Computed values

a regular Zn-O bond near the interface of amorphous SiO2 on amorphous InGaZnO4 (model 2), 0.1 Å into the amorphous SiO2 from interface 1, total charge 0, reaction: Zn-O + H2O → Zn-OH + H-O | r2SCAN + transition-state theory with a kT/h prefactor (remark: one path at one site in one model; not checked against measurements) | log10 of the zero-point-corrected reverse rate per second (at 125 °C): 5.3 | log10 of the zero-point-corrected reverse rate per second (at 400 °C): 8.6
Si dangling bond back-bonded to two N and one O near the Si<sub>4</sub>O<sub>5</sub>N<sub>2</sub>/Si(001) interface, 4.1 Å into the amorphous Si4O5N2 from interface 1, total charge 0, reaction: Si-F + H2O → Si-OH + HF | HISS + transition-state theory with a kT/h prefactor (remark: one path at one site in one model; an end point may not be fully relaxed; the products have a lower arrangement; not checked against measurements) | log10 of the zero-point-corrected reverse rate per second (at 125 °C): 2.8 | log10 of the zero-point-corrected reverse rate per second (at 400 °C): 7.1
a regular O atom near the interface of amorphous HfO2 on amorphous In2O3, 3.7 Å into the amorphous In2O3 from interface 1, total charge +1, reaction: O-H → H on another O, sought towards the channel's middle | r2SCAN + transition-state theory with a kT/h prefactor (remark: one path at one site in one model; not checked against measurements) | log10 of the zero-point-corrected reverse rate per second (at 125 °C): 7.4 | log10 of the zero-point-corrected reverse rate per second (at 400 °C): 9.9
near-interface Si dangling bond with three O back-bonds at SiO<sub>2</sub>/Si-strained Si<sub>0.75</sub>Ge<sub>0.25</sub>(110), 4.3 Å into the amorphous SiO2 from interface 2, total charge 0, reaction: Si• + H2O → Si-OH + H | RPBE + transition-state theory with a kT/h prefactor (remark: one path at one site in one model; an end point may not be fully relaxed; not checked against measurements) | log10 of the zero-point-corrected reverse rate per second (at 125 °C): 3.7 | log10 of the zero-point-corrected reverse rate per second (at 400 °C): 7.7
C DB backed by three Si atoms near the interface of SiO<sub>2</sub> with the polar faces of 4H-SiC, interface model 4, 0.8 Å into the 4H-SiC from interface 2, the C face, (000-1), of 4H-SiC against SiO2, total charge 0, reaction: C• + H2 → C-H + H | HISS + transition-state theory with a kT/h prefactor (remark: one path at one site in one model; the products have a lower arrangement; the same calculation in HSE06 missed its lab check) | log10 of the zero-point-corrected reverse rate per second (at 125 °C): 7.1 | log10 of the zero-point-corrected reverse rate per second (at 400 °C): 9.7
Ga DB (As_2O back-bonded) near Al<sub>2</sub>O<sub>3</sub>/In<sub>0.5</sub>Ga<sub>0.5</sub>As(001) with cation termination, 0.5 Å into the In0.5Ga0.5As from interface 2, the lower cation-terminated (001) face of In0.5Ga0.5As against Al2O3, total charge +1, reaction: Ga-H → bare Ga + H in a nearby bond | HISS + transition-state theory with a kT/h prefactor (remark: one path at one site in one model; the bonds that change differ from those named; an end point may not be fully relaxed; the products have a lower arrangement; not checked against measurements) | log10 of the zero-point-corrected reverse rate per second (at 125 °C): 8.9 | log10 of the zero-point-corrected reverse rate per second (at 400 °C): 10.8
•Si≡(Ge,O,Si) dangling bond near the interface of the HfO<sub>2</sub>/SiO<sub>2</sub>/Si<sub>0.75</sub>Ge<sub>0.25</sub>(001) stack with the Si<sub>0.75</sub>Ge<sub>0.25</sub> strained to Si, 0.6 Å into the Si0.75Ge0.25 from interface 1, the upper (001) face of Si0.75Ge0.25 against SiO2, total charge 0, reaction: Si-H + NH3 → Si-NH2 + H2 | r2SCAN+rVV10 + transition-state theory with a kT/h prefactor (remark: one path at one site in one model; an end point may not be fully relaxed; the products have a lower arrangement; not checked against measurements) | log10 of the zero-point-corrected reverse rate per second (at 125 °C): 0.7 | log10 of the zero-point-corrected reverse rate per second (at 400 °C): 5.9
O vacancy near the interfaces of HfO<sub>2</sub> over SiO<sub>2</sub> on Si(001), 2.6 Å into the amorphous SiO2 from interface 1, the upper (001) face of Si against SiO2, total charge 0, reaction: among the atoms of Si-Si + HF, a step that breaks F-H and forms Hf-O, O-Hf, Si-H and Si-F | HISS + transition-state theory with a kT/h prefactor (remark: one path at one site in one model; a more direct path may be much lower; not checked against measurements) | log10 of the zero-point-corrected reverse rate per second (at 125 °C): -47.7 | log10 of the zero-point-corrected reverse rate per second (at 400 °C): -22.7